crystal & symmetry & functional & mean As-site bond distance (CN = 3) [Å] \\
\hline
AsSI & C2/m & r²SCAN+D3(BJ) & 2.454 \\